Calculated properties

ordered K1.5Na0.5Te (#115) by DFT-LDA -> formation energy referenced to the Fm-3m phases of K2Te and Na2Te 24.16 meV per atom